Computed values

Mo(CO)6 adsorption complex on an isolated two-dimensional WS2 single layer, intact molecule, surface coverage 0.72 nm^-2; r2SCAN+rVV10; shortest non-bonded adsorbate O to surface S distance: 3.37 Å